DFT results

HSE06 on r²SCAN geometries gives SnO2:Ce (P42/mnm, 3.12% of Sn sites, [Ce] = 8.6×10²⁰ cm⁻³) (periodically doped with neutral impurities, r2SCAN cell parameters from before doping, excluding SOC) (remark: not checked against measurements) a mean energy of the Ce f level in the conduction band (above the valence band edge) of 4.38 eV, a bottom of the Ce f level in the conduction band (above the valence band edge) of 4.17 eV, a top of the Ce f level in the conduction band (above the valence band edge) of 4.63 eV, a filling of the Ce f level in the conduction band of 0.0 % and a share on Ce of the Ce f level in the conduction band of 93 %.